First-principles data

tetragonal TiSrO3, ruthenium dopant on a titanium site, charge 0, spin 1, about C1 symmetry, nucleus: O with 1 Ru at 1.94 Å, 1 Ti at 1.99 Å and 2 Sr at 2.68 to 2.69 Å, 1.94 Å from the atom with the most spin by hybrid DFT (HSE06) (remark: some of the distortion may be the host's own) -> spin-up minus spin-down p occupation in the atom's PAW sphere 0.101 electrons
glassy Ga2O3, Ga atom (bonded to 4 O; 3.84 Å from the defect) at an O vacancy with one H 2.5 Å away (charge -1; as H on metal; the missing O was bonded to 3 Ga; the metals nearest to the vacant site are Ga at 1.1 Å, Ga at 1.6 Å, Ga at 2.5 Å, Ga at 3.1 Å and Ga at 3.4 Å) by DFT (r2SCAN) (remark: such values missed their lab check; a learned potential made the glass; metals trap two of the electrons) -> quadrupole interaction constant C_Q of the ⁷¹Ga nucleus -11.7 MHz, EFG asymmetry parameter η 0.85
Si-O bond breaking by H2O in the water-solvated Si(OH)2F-OSiH3 cluster model of SiO2, associative mechanism, in pure water, 6 extra water molecules treated explicitly by ωB97M-V/SMD//B3LYP-D4 (remark: this method missed its lab check) -> complexation free energy at 25 °C (reactant complex minus separated reactants) 11.4 kJ/mol, Gibbs free energy of the first transition state (Si-O bond formation) relative to the separated reactants at 25 °C 36.7 kJ/mol, relative free energy ΔG of the adduct IM1 at 25 °C (separated reactants taken as zero) 30.9 kJ/mol, ΔG(separated reactants → adduct Int2) at 25 °C 46.7 kJ/mol, ΔG(separated reactants → adduct IM3) at 25 °C 48.0 kJ/mol, relative Gibbs energy of the post-reaction complex (25 °C, separated reactants as zero) 21.8 kJ/mol
C on O's site near the interface of amorphous Al2O3 on amorphous InGaZn4O7, 0.3 Å into the amorphous Al2O3 from interface 1 by DFT (r2SCAN) (remark: one site in one model; a metastable level in HSE06; includes a wider rearrangement of the stack; the same calculation in HSE06 missed its lab check) -> +4/+3 CTL referenced to the VBM of amorphous InGaZn4O7 1.14 eV, +3/+2 CTL referenced to the VBM of amorphous InGaZn4O7 1.08 eV
3C-SiC [F-43m], Sc on Si's site, 3C polytype, charge 0, spin 1/2, about C3v symmetry, nucleus: C with 3 Si at 1.87 Å and 1 Sc at 2.17 Å, with the most spin by hybrid DFT (HSE06) -> ¹³C hyperfine A-tensor eigenvalue closest to zero 3.62 MHz, middle principal component of the carbon-13 HFC tensor (ordered by magnitude) 3.62 MHz, principal ¹³C hyperfine coupling constant of largest magnitude 168 MHz, core spin-polarisation contribution to the ¹³C Fermi contact term -63.4 MHz
clean (100) surface of TiN, reaction InMe3 → InMe2* + Me* (dissociative adsorption), 1.16 nm² surface cell by RPBE//r2SCAN+rVV10 (remark: not checked against measurements) -> ΔE_ads before reaction (negative if bound) 0.17 eV, E(product) − E(separated reactants) 0.76 eV, best-site reaction energy, separated reactants to product (best of the sites found) 0.54 eV
amorphous indium gallium oxide with an atomic In:Ga ratio of 3:1, O atom (bonded to 2 In and 1 Ga; 1.89 Å from the defect) at interstitial H (charge +1; as a hydroxyl; nearest metals Ga at 2.5 Å, In at 2.5 Å, Ga at 2.7 Å, In at 2.7 Å and Ga at 3.0 Å) by DFT (r2SCAN) (remark: such values missed their lab check; a learned potential made the glass; includes a lasting rearrangement of the glass) -> C_Q(¹⁷O) 4.41 MHz, EFG asymmetry parameter η 0.59
ScN [Fm-3m], sheared along [110] on (001), cell otherwise free to relax by DFT (r2SCAN) (remark: past the first instability in r2SCAN) -> strain energy at 21% shear strain 254.1 meV per atom, strain energy at 24.5% shear strain 329.7 meV per atom, strain energy at 28% shear strain 405.3 meV per atom, strain energy at 31.5% shear strain 477.2 meV per atom
GaAs, complex of a magnesium dopant on a gallium site and a lithium interstitial, C2v-symmetric defect, net charge 0 by PBEsol at r2SCAN's lattice -> mean bond length d_Li–As from the defect Li to its 4 nearest As atoms (64-atom host supercell, 1×1×1 k-mesh) 2.504 Å, mean bond length d_Mg–As from the defect Mg to its 4 nearest As atoms (64-atom host supercell, 1×1×1 k-mesh) 2.549 Å
Ca/Ta co-doped tetragonal HfO2 (P42/nmc) with 3.12% Ca and 6.25% Ta on the cation sites, fully relaxed Hf29Ta2CaO64 supercell, one special quasi-random structure by hybrid DFT (HSE06) (remark: not checked against measurements; the tetragonal cell is distorted, and is tetragonal only on average) -> calculated energy gap (counting any defect levels) 5.47 eV
Na and Al co-doped wurtzite ZnO (25% and 25% of cation sites, respectively), fully relaxed Zn24Na12Al12O48 supercell, one special quasi-random structure by HSE06 on r2SCAN+rVV10 geometries (remark: this method missed its lab check) -> calculated energy gap (counting any defect levels) 2.20 eV
Al2Pt [Fm-3m], sulfur trapped by the aluminum vacancy, S coordinated by 4 Pt and 6 Al, vacancy formation energy included, S referenced to S2 gas and removed Al to elemental Al by PBEsol on rescaled r2SCAN geometries (remark: not checked against measurements) -> energy of solution ΔE_sol (ZPE not included) 0.51 eV, heat of solution with the ZPE correction calculated in r2SCAN 0.52 eV
polar orthorhombic Hf0.75Zr0.25O2 (space group 29) with cation-site Ca at 6.25% and compensating O vacancies on 3.12% of the O sublattice, cell relaxed to zero stress, single Hf23Zr7Ca2O62 SQS, lowest-energy polarization inversion path found with no imposed uniformity, 32 f.u. by DFT (LDA) (remark: not checked against measurements) -> barrier height for polarization switching 26.6 meV per formula unit
HCHO* → HCO* + H* on Mo(110) already carrying 4.5 × 10¹⁴ N(CH3)2/cm², surface cell area 1.12 nm² by harmonic transition-state theory on optB88-vdW//rev-vdW-DF2 (remark: the same calculation in rev-vdW-DF2 missed its lab check on clean surfaces' barriers; the layer rearranges into a higher form than its reference, and a lower one may exist; any barrier to entering the layer is left out) -> log10 of the reactive uptake coefficient at 300 °C, excluding site blocking by the layer 0.0
amorphous In-Ga oxide (In:Ga = 1:2), O atom (bonded to 3 Ga; 3.66 Å from the defect) (the higher in coupling of 2 such) at interstitial H (charge -1; as a hydroxyl; nearest metals Ga at 2.4 Å, Ga at 2.4 Å, Ga at 2.5 Å, Ga at 2.7 Å and In at 2.9 Å) by HSE06 on r2SCAN geometries (remark: such values missed their lab check; a learned potential made the glass; metals trap two of the electrons, and in HSE06 such forms are almost never as stable as charge +1; includes a lasting rearrangement of the glass) -> C_Q(¹⁷O) 5.92 MHz
reaction Al(C2H5)3* → Al(C2H5)2* + C2H5* on Al/Ni-terminated NiAl(110) precovered with 3.0 (EtCp) per nm², surface cell area 1.64 nm² by harmonic transition-state theory on RPBE//rev-vdW-DF2 (remark: may be too fast, as any rise to the separated fragments isn't counted) -> log10 of the reactive uptake coefficient at 300 °C, excluding site blocking by the layer -21.2
C-type Y2O3, silicon dopant on an yttrium site, 6-fold O-coordinated Y site, mean distance 2.28 Å, total magnetic moment 0 μB for q = -1 and 1 μB for q = -2, metastable configuration for q = -2 by hybrid DFT (HSE06) (remark: it has rearranged away from the named sites; the host itself traps this carrier about as well) -> transition level ε(1−/2−) measured from the VBM 5.61 eV, transition level ε(1−/2−) measured down from the CBM 0.04 eV
O-site Cl in amorphous In-Ga mixed oxide ([In]:[Ga] = 2:1), in place of an O atom that was bonded to two Ga (1.87, 1.89 Å) and two In (2.41, 2.47 Å) by DFT (r2SCAN) (remark: a learned potential made the glass; not checked against measurements; one site in one model; includes a lasting rearrangement of the glass) -> Fermi level, counted upwards from the conduction band minimum, at which the ion takes two electrons and parts into a neutral O vacancy and a distant ion (charge +1) 0.89 eV
α-cristobalite SiO2(101) with 4.9 Q³ silanols/nm², C atom (in a molecule with no bond to the surface; bonded to N and 3 C) of intact adsorbed tBuNH2, coverage = 0.61/nm2 by r2SCAN on r2SCAN+rVV10 geometries -> ground-state q_Bader(C) 0.39 e, final-state Bader charge of C, including the core-hole charge -0.73 e, gain in QTAIM electron population of the adsorbate due to the core hole (exaggerates the charge transfer) 0.07
rutile SnO2 [P42/mnm], Ir on Sn's site, net spin 2 μB at charge +1 and 1 μB at charge 0 by DD-r2SCAN -> mass-weighted structural difference ΔQ = (Σ mi ΔR_i²)^½ between charge states +1 and 0 1.15 amu^½ Å, largest single-atom relaxation between charge states +1 and 0 0.05 Å
HfC [Fm-3m], stretched along [110], otherwise unconstrained by DFT (r2SCAN) -> energy relative to the unstrained structure at 1% tensile strain 1.8 meV per atom, energy relative to the unstrained structure at 2.5% tensile strain 10.8 meV per atom, energy relative to the unstrained structure at 5% tensile strain 41.5 meV per atom, energy relative to the unstrained structure at 7.5% tensile strain 89.5 meV per atom, energy relative to the unstrained structure at 10% tensile strain 152.1 meV per atom, energy relative to the unstrained structure at 12.5% tensile strain 227.1 meV per atom
O dangling bond (backed by one Si) with Cl in place of the O near the interface of SiO2 on Si(001) (model 2), 3.8 angstroms inside the SiO2 (amorphous) from interface 2 by HISS (remark: one site in one model; shallow levels aren't counted) -> Fermi-level-independent charge state within the band gap of Si 0.00 e
clean anatase-TiO2(101) slab, surface Ti atom (bonded to 5 O, and to Cl of the adsorbate; 0.6 Å below the adsorbate-free surface's top heavy atom) beside reacted SiCl4 (split into Cl3Si (on O and Ti) and Cl (on Ti)), coverage = 0.86/nm2 by r2SCAN+rVV10 (remark: other products may be lower) -> length of the shortest titanium–oxygen bond 1.88 Å, longest Ti–O bond 2.22 Å, titanium–chlorine bond distance to the adsorbate 2.25 Å
Re(0001) (clean surface), ordered monolayer of the phosphonic acid C4H11O3P (R-PO(OH)2 → RPO3H* + ½ H2, R = butyl) by optB88-vdW on rev-vdW-DF2 geometries (remark: this kind of calculation missed its lab check) -> most stable coverage by energy per molecule (among 3.81, 4.36 and 5.08) 5.08 molecules/nm²